isolated neutral B–Os atom pair, lowest electronic state found, relative to the separated-atom limit by scalar-relativistic Hartree-Fock (remark: not checked against measurements) -> pair potential V(r) at r = 0.2 Å 6053.3 eV, pair potential V(r) at r = 0.25 Å 3694.5 eV, pair potential V(r) at r = 0.3 Å 2417.7 eV, pair potential V(r) at r = 0.35 Å 1641.3 eV, pair potential V(r) at r = 0.4 Å 1141.0 eV, pair potential V(r) at r = 0.45 Å 812.4 eV